Calculated properties

## a-InGaZnO₄ (cooling rate 3 K/ps), O atom (bonded to 1 Ga and 2 Zn; 3.01 Å from the defect) at interstitial H (charge +1; as a hydroxyl; nearest metals Zn at 2.3 Å, Ga at 2.4 Å, In at 2.5 Å, In at 2.8 Å and Zn at 3.0 Å)
DFT (r2SCAN) results
remark: such values missed their lab check; a learned potential made the glass; includes a lasting rearrangement of the glass
¹⁷O quadrupolar coupling constant C_Q: 4.89 MHz
asymmetry ηQ of the quadrupole coupling tensor: 0.13